{"compound": "Cd₅STe₄(010) surface", "space_group": "Cm", "system": "9.0 Å thick film", "method": "HSE06", "computed VBM–CBM gap [eV]": 2.23}
{"compound": "Sc₂PdGa₃(101̄0) surface", "space_group": "P6₃/mmc", "system": "4.6 Å thick film", "method": "HSE06", "computed VBM–CBM gap [eV]": 0.00}